Calculated properties

the BaSr4Ca8 (110) surface (space group C2/m) (t_film = 5.2 Å) was studied in r2SCAN+SOC, where its calculated electronic band gap equals 0.00 eV.
VCr5Mo (space group P21/m) was studied in PBEsol, where its cell volume per atom equals 12.0 Å^3/atom.
Neutral V_Te in Pt3TeS3Se2 (space group P3m1) (36-atom supercell, elemental reference states) was studied in r2SCAN+D3(BJ), where its formation energy E_f equals 1.66 eV.
A neutral Ta vacancy (14-fold site) in Ta4Cu3 (space group P6/mmm) (28-atom cell, Cu-rich) was studied in PBEsol, where its formation energy E_f equals 2.37 eV.
Within HSE06, Na_Ba (12-fold site) in Ba3SrNb2O9 (space group P-3m1) (1/9 substitution) is found to have a calculated max. energy gap near EF of 3.971 eV, a calculated HOMO-LUMO gap of 0.047 eV, a M_tot per cell of 1 Bohr magnetons and a highest spin moment of any atom of 0.174 Bohr magnetons.
the La2RuSi (11-20) surface (space group R3m) (t_film = 6.3 Å) was studied in PBEsol, where its surface energy per unit area equals 1.07 J/m^2.
Nb substituting for Hf in Hf2AlGe4 (space group P-4m2) (1 in 8) was studied in SG4, where its density of states within about 0.4 eV of the Fermi energy equals 0.268 states/eV per atom.
Within r2SCAN+D3(BJ), S_Te (site 2 of 5) in TiPt4Se5Te5 (space group P3m1) (1/15 substitution) is found to have a substitutional energy of -0.20 eV.